First-principles data

an O vacancy with added 2 F near the interface of amorphous SiO2 on amorphous InGaZnO4, 1.2 Å into the amorphous InGaZnO4 from interface 2 | HSE06 (remark: one site in one model; includes a wider rearrangement of the stack; a lower structure may be missing; not checked against measurements) | F binding energy, positive when bound, referenced to 2 separate F_i 5.1 Å into a-InGaZnO<sub>4</sub>, E<sub>F</sub> at the VBM of a-InGaZnO<sub>4</sub> -2.81 eV | F binding energy, positive when bound, referenced to 2 separate F_i 5.1 Å into a-InGaZnO<sub>4</sub>, E<sub>F</sub> at mid-gap of a-InGaZnO<sub>4</sub> 2.44 eV